{"compound": "aqueous conversion of [Pd(C2H6NO)(H2O)2]⁺ (square planar, singlet, ligand bound by 1 alcohol O and 1 amine N) to [Pd(C2H7NO)(OH)(H2O)2]⁺ (square planar, singlet, ligand bound by 1 amine N, protonated at alcohol O)", "system": "balanced by liquid water; ligand, in any protonation state: ethanolamine", "method": "ωB97M-V/SMD//B3LYP-D4 with 12 explicit outer waters and a learned potential's vibrations", "remark": "not checked against measurements; unsure by about 10 kJ/mol", "ΔG°(25 °C) [kJ mol⁻¹]": 22.0}
{"compound": "a-InGaZnO4 (cooling rate 3 K/ps)", "system": "O atom (neighbours Ga at 1.83 Å (which has 4 O), Zn at 1.98 Å (5 O), Zn at 2.02 Å (4 O), In at 2.24 Å (6 O); 2.24 Å from the defect) at an O vacancy (charge +2; the missing O was bonded to 2 Ga and 2 Zn; nearest metals Ga at 2.1 Å, Zn at 2.2 Å, Zn at 2.3 Å, Ga at 2.4 Å and In at 3.4 Å), broadened by 1 eV, energy scale aligned to the experimental peak of ZnO", "method": "r2SCAN with half a core hole", "remark": "such values missed their lab check; a learned potential made the glass", "leading-edge position of the O K-edge XAS at σ_abs = 0.25 Mb [eV]": 531.90, "absorption-weighted mean photon energy ⟨E⟩ at the O K edge from 528 to 548 eV [eV]": 539.43, "energy position of peak 1 of 2 in the O K-edge X-ray absorption near-edge structure [eV]": 534.6, "O K-edge XAS peak position (peak 2 of 2) [eV]": 540.9}
{"compound": "single W-for-Ni substitution 1.4 Å under the terminating Al plane of NiAl(100)", "method": "RPBE on rescaled rev-vdW-DF2 geometries", "remark": "the same calculation in rev-vdW-DF2 missed its lab check on pure metals", "ΔE_seg (this site minus the equivalent site at 4.3 Å depth) [eV]": -0.77}
{"compound": "Ti2CN", "space_group": "#141", "system": "V_N–B complex, B coordinated to 6 Ti, one C atom shifted from its own site onto the N sublattice", "method": "r²SCAN", "remark": "rough, from a coarse k-mesh", "Ω_rel [Å^3]": 3.1}
{"compound": "Ta2N", "space_group": "P-31m", "system": "Fe migration by the vacancy mechanism, on Ta's site, paired with a vacancy of Ta", "method": "optB86b-vdW on r2SCAN geometries", "remark": "not checked against measurements", "E_b(solute–vacancy), with E_b > 0 for attraction [eV]": 0.33}
{"compound": "H loss from Si3H8* to give SiH3SiH2SiH2* and H* on the Si-terminated (10-12) facet of NbSi2 already carrying 16.3 F adatoms per nm²", "system": "slab cell with a surface area of 1.53 nm²", "method": "RPBE//rev-vdW-DF2", "remark": "the surface itself rearranges; the layer rearranges into a lower form than its reference; it may split as it lands; the layer has a lower arrangement that the search missed; the barrier may be far too high, as the path may not begin at the reactant's lowest pose; counts from the reactant's rearranged layer; the top may be too high, as its layer is in a higher form than the reactant's; may include a further rebuilding of the surface; the reactant is unbound in this method, so this means little", "E_TS − E_IS, with the adsorbed reactant as initial state [eV]": 2.59}
{"compound": "O-modified Pt(111) surface, 0.25 ML O in fcc hollows, (2×2) periodicity", "system": "etch step HCl(g) → Cl (on 1 Pt) + H (on 1 O) (HCl splitting its H-Cl bond, starting over Pt and O), 1.07 nm² slab cell", "method": "RPBE//r2SCAN+rVV10", "remark": "not checked against measurements; its electronic state is in doubt", "adsorption energy of the unreacted molecule (negative = exothermic) [eV]": 0.18, "ΔE from the separated reactants to the product [eV]": -0.32}
{"compound": "amorphous Ga-Zn mixed oxide with a molar Ga-to-Zn ratio of 1:5", "system": "O atom (neighbours Ga at 1.89 Å (which has 4 O), Zn at 1.97 Å (3 O), Zn at 2.06 Å (4 O), Zn at 2.28 Å (5 O); 2.22 Å from the defect) at an O vacancy (charge +2; the missing O was bonded to 4 Zn; nearest metals Zn at 2.1 Å, Zn at 2.4 Å, Zn at 2.6 Å, Zn at 3.0 Å and Ga at 3.2 Å)", "method": "r2SCAN ΔSCF", "remark": "not checked against measurements; a learned potential made the glass; includes a lasting rearrangement of the glass; without the cell's charged background, about 0.2 eV higher per unit of positive charge", "O 1s core-level binding energy shift relative to the O average in the defect-free film [eV]": 0.77}
{"compound": "gaseous PdCpH", "system": "name: (cyclopentadienyl)hydridopalladium", "method": "binary-encounter-Bethe (BEB) theory on G0W0 levels//ωB97X-D3(BJ)", "remark": "not checked against measurements", "total ionisation cross section σ_ion for 8 eV electrons [Å²]": 0.0804, "total ionisation cross section σ_ion for 10 eV electrons [Å²]": 0.793, "total ionisation cross section σ_ion for 12 eV electrons [Å²]": 2.02, "total ionisation cross section σ_ion for 15 eV electrons [Å²]": 4.41, "total ionisation cross section σ_ion for 20 eV electrons [Å²]": 8.50, "total ionisation cross section σ_ion for 30 eV electrons [Å²]": 14.2}
{"compound": "rock salt AlN with Sr on 4.17% of the cation sites and Ge on 4.17% of the cation sites", "system": "stress-free, one quasi-random Al44Sr2Ge2N48 cell", "method": "GGA-PBEsol", "remark": "the same calculation in HSE06 missed its lab check", "calculated VBM–CBM gap (counting any defect levels) [eV]": 2.55}
{"compound": "wurtzite-phase AlN (0001) layer between two grounded Ru (0001) contacts", "system": "8 cation planes thick, hcp Ru strained to fit the film, abrupt single-domain model, with 1/3 N removed for each outermost cation at its top interface, polarized away from the top interface", "method": "RPBE on r2SCAN+rVV10 geometries", "remark": "the same calculation in HSE06 missed its lab check", "electron barrier height for polarization directed away from the interface [eV]": 2.01, "electron barrier height for polarization directed toward the interface [eV]": 2.77, "φ_Bp at the interface where P points from the electrode into the film [eV]": 2.35, "Φ_p (P pointing toward the interface) [eV]": 1.59}
{"compound": "isolated Al adatom on W(110) under 1.5% biaxial tensile strain", "method": "GGA-PBEsol", "remark": "not checked against measurements", "lowest hopping diffusion barrier [eV]": 0.567}
{"compound": "SiO2 (amorphous, dried, strained and exposed Si, free OH: 1.4/nm²)", "system": "C atom (bonded to H and 2 C; one of 3 alike) of intact adsorbed pyridine, areal coverage of 0.69 per square nanometer", "method": "r2SCAN ΔSCF on r2SCAN+rVV10 geometries", "remark": "not checked against measurements; one small patch, and a learned potential made the glass; the surface is metastable, as it has a lower form; less sure, as electrons probably drifted into a level that the hole pulls down", "shift in C 1s binding energy relative to C with H and 2 C neighbours in gas-phase pyridine, averaged over 3 such atoms [eV]": 1.18, "final-state (screening) part of the C 1s shift (relative to C bonded to H and 2 C in gaseous pyridine, a mean over 3 such atoms) [eV]": -0.73}
{"compound": "atomic C on the TiN(100) surface", "system": "1.4 C atoms/nm², most stable site", "method": "rev-vdW-DF2", "remark": "run without spin, though it may be magnetic", "lowest of the three vibrational frequencies of C (host atoms fixed) [cm-1]": 192, "C vib. freq. (fixed host, 2nd highest of 3 modes) [cm-1]": 195, "C vib. freq. (fixed host, max. of 3 modes) [cm-1]": 985}
{"compound": "HfSiO4", "space_group": "I41/amd", "system": "interstitial Pd, in the lowest form on its migration path", "method": "HSE06", "remark": "not checked against measurements", "lowest eigenvalue of the elastic dipole tensor in charge state +2, with the Fermi level at the VBM (positive for lattice expansion) [eV]": 8.7, "second-largest principal value of the elastic dipole tensor P_ij at q = +2 with the Fermi level at the valence band edge (positive sign for expansion) [eV]": 17.0, "largest principal value of the elastic dipole tensor in charge state +2 with the Fermi level at the VBM (positive for lattice expansion) [eV]": 22.6}
{"compound": "As2Se3 (amorphous)", "system": "reaction Se-Se + H2O → Se-OH + H-Se of one molecule with one Se-Se bond, at one 2.36 Å bond picked as typical, with the attacked Se bonded to 1 Se and 1 As, and the leaving Se to 1 Se and 1 As at an angle of 108° to the bond, before the molecule comes", "method": "r2SCAN+rVV10", "remark": "a learned potential made the glass", "net Bader charge of the selenium atom under attack [e]": -0.18, "Bader charge on the leaving Se atom [e]": -0.14}
{"compound": "4H-SiC", "space_group": "#186", "system": "Mg atom occupying a Si lattice site paired with a vanadium atom occupying a Si lattice site, 4H polytype, charge +1, Cs symmetry, local vibrational mode: the highest of 4, mostly of atoms other than the defect's Mg, in a phonon gap", "method": "r²SCAN", "remark": "its lab check passed, but had no case like this", "harmonic wavenumber shift Δν̃ of the ²⁶Mg-labelled defect relative to the ²⁴Mg defect [cm-1]": -1.7}
{"compound": "tetragonal ZrO2:Y,V (P42/nmc, 6.25% Y and 6.25% V relative to all cations)", "system": "no applied stress, one SQS realization with cell contents Zr28Y2V2O64", "method": "r2SCAN+rVV10", "volumetric mass density [g/cc]": 5.917, "effective polar optical phonon frequency [cm-1]": 244}
{"compound": "β-Si3N4(0001) with 6.0 NH2 and 6.0 NH per nm²", "system": "band of the skeletal bend at CH bonded to two C and Ru (mixed with the antisymmetric Ru-C stretch of CH bonded to two C and Ru; the lower in wavenumber of 2 such; 2 modes per cell) at the reacting site after the step N-H* + RuCp2 → N-Ru(C5H5)* + CpH, 1.5 nm² cell", "method": "rev-vdW-DF2", "remark": "such values missed their lab check in r2SCAN+rVV10; the product may have lower forms", "intensity-weighted mean harmonic frequency [cm-1]": 562}
{"compound": "amorphous Ga-Zn mixed oxide with a molar Ga-to-Zn ratio of 2:1", "system": "O atom (bonded to 2 Ga and 1 Zn; 2.67 Å from the defect) at an O vacancy (charge +2; the missing O was bonded to 3 Ga; nearest metals Ga at 2.5 Å, Ga at 3.3 Å, Zn at 3.3 Å, Zn at 3.4 Å and Ga at 3.5 Å)", "method": "LAK on r2SCAN geometries", "remark": "such values missed their lab check; a learned potential made the glass; includes a lasting rearrangement of the glass", "¹⁷O C_Q [MHz]": 5.37}
{"compound": "bare, unpassivated (001) surface of the monoclinic polymorph of HfO2", "system": "surface Hf atom (bonded to 4 O, and to Cl of the adsorbate; 0.8 Å below the adsorbate-free surface's top heavy atom) beside reacted Cl2 (split into Cl (on Hf) and Cl (on O)), areal coverage of 0.95 per square nanometer", "method": "HSE06 ΔSCF on r2SCAN+rVV10 geometries", "remark": "its lab check passed, but had no case like this; the surface is metastable, as it has a lower form; other products may be lower; less sure for a transition metal in a compound", "hafnium 4f7/2 core-electron binding energy shift (ΔCEBE) from the same level in the substrate [eV]": -0.05}
{"compound": "wurtzite ZnO", "space_group": "#186", "system": "(S_{O}–V_{Zn}) defect complex, Q = -1, S = 1/2, point group ~Cs", "method": "r2SCAN on HSE06 geometries", "remark": "this charge is never the stable one", "total oxygen spin population [electrons]": 0.48, "total sulfur spin population [electrons]": 0.43, "total zinc spin population [electrons]": 0.10}
{"compound": "Si0.5Ge0.5(100)-(2×1):H (one H per dimer atom)", "system": "etch step (*Ge)2(*SiH)Ge• + CF4(g) → (*Ge)2(*SiH)GeF + CF3(g) (the dangling bond taking F from CF4), A_cell = 1.22 nm²", "method": "HSE06-D3(BJ)//r2SCAN+rVV10 with a ωB97M-V cluster correction", "remark": "r2SCAN+rVV10 missed its lab check on barriers; one random arrangement of the alloy; semilocal DFT tends to lower or remove radicals' barriers", "E_a (from the adsorbed state) [eV]": 1.96, "transition-state energy relative to the separated reactants [eV]": 1.82, "reverse barrier height measured from the adsorbed product state [eV]": 1.18, "overall reaction barrier, taken as the greatest climb from any state to a later one on the energy profile including desorption [eV]": 1.96}
{"compound": "non-crystalline In–Ga–Zn oxide with [In]:[Ga]:[Zn] = 3:1:1", "system": "In atom (bonded to 5 O and 1 H; to 5 O without the defect; 2.03 Å from the defect) at interstitial H (charge -1; as H on metal; nearest metals In at 1.8 Å, In at 2.0 Å, Ga at 3.2 Å, Zn at 3.3 Å and Ga at 3.5 Å)", "method": "HSE06 on r2SCAN geometries", "remark": "such values missed their lab check, which had only other elements; a learned potential made the glass; usually not the lowest form at this charge", "¹¹⁵In quadrupole coupling C_Q (eQV_zz/h) [MHz]": -115}